Computed values

Calculations on RbTlC4O4 [Cm] with HSE06, on the structure from r²SCAN yield an electronic permittivity in HSE06 of 3.08.
With r²SCAN+rVV10, averaged at 300 K, we obtain for cesium rubidium lead bromide (CsRbPb2Br6) [Pm, #6] a mean hole mass of 0.32 mₑ.